DFT results

We ran DFT (r2SCAN) on an interfacial O-vacancy–NH complex at the amorphous Al2O3/β-Ga2O3(-201) interface (1.1 Å into β-Ga2O3 from interface 1) (remark: one site in one model; the passivant doesn't stay bonded at the defect; includes a wider rearrangement of the stack; the same calculation in HSE06 missed its lab check) and found that its E(+2/0) − E_V(β-Ga2O3) is 0.66 eV.
We ran DFT (r2SCAN) on a complex of one oxygen vacancy and 2 hydrogen atoms near the interface of amorphous SiO2 with the β-Ga2O3(-201) substrate (1.0 Å into β-Ga2O3 from interface 1) (remark: one site in one model; a metastable level in HSE06; the same calculation in HSE06 missed its lab check) and found that its E(+1/0) − E_V(β-Ga2O3) is 2.51 eV.